Simulation summary

With r2SCAN+rVV10, we obtain for Y6Si2BiTe3 (space group C2/m) a B0 of 65 GPa.

With r2SCAN+U, we obtain for AuNiF6 (space group C2/c) a density of states effective mass for electrons of 4.8 m_0, an electron effective density of states (Nc) at 300 K of 2.6e+20 cm^-3, a gap to the next-higher conduction band in the same spin channel of 0.19 eV, a spin splitting between the conduction band edges of 0.02 eV, a hole effective mass mh* of 8.0 m_0 and a hole density-of-states effective mass of 8.7 m_0.

With HSE06, we obtain for CoSrKH6 (space group F-43m) a calculated electronic band gap of 4.37 eV.

Calculations on Sr2GaSbAs (space group P21/m) with r2SCAN+rVV10 yield an enthalpy of formation of -0.96 eV atom⁻¹.